Crystal	Space group	Theory	Calculated band gap [eV]
Sr2Ca(BO3)2	C2/m, #12	HSE	5.66